Simulation summary

Crystal & Space group & Case & Theory & Remark & Result \\
\hline
GeSb$_{2}$Se$_{4}$ & Cm & - & HSE03 & - & calculated energy gap 0.31 eV \\
NbSeI (001) surface & F$\bar{4}$3m & 10.7 Å thick layer & HSE & - & calculated min. direct gap 1.159 eV \\
V$_{2}$IrTe$_{6}$ (010) surface & C2/m & 5.9 Å thick layer & GGA-PBEsol & - & surface energy γ 0.81 J/m2 \\
Cd$_{4}$STe$_{3}$ & P$\bar{4}$m2 & neutral Va$_\text{Cd}$ center (next to 2 S and 2 Te), 32-atom supercell, referenced to the pure elements & HSE & doubtful: it includes the strain energy of another functional's geometry & E$_{f}$ 3.80 eV \\